LaCeO2Br2 (P4mm)
functional: r²SCAN+rVV10 shifted to the HSE06 gap
onset of direct absorption at 1 per μm: 4.63 eV
calculated onset above band gap: 1.09 eV
onset of direct absorption at 10 per μm: 7.20 eV
direct absorption at 589 nm: 0.00 per μm
efficiency of an ideal solar cell 0.5 μm thick by direct absorption: 0.2 %